DFT results

crystal  case  functional  shortest bond from adsorbate Ni to surface Si [Å]  shortest bond from adsorbate C to surface Si [Å]  longest Ni-C bond length within the adsorbate [Å]  longest C-C bond length within the adsorbate [Å]
Ni(CH2CHCH2)Cp adsorbed on Ni/Si-terminated NiSi(111) precovered with 2.6 H per nm²  1.16 nm² cell  rev-vdW-DF2  2.31  1.93  2.23  1.50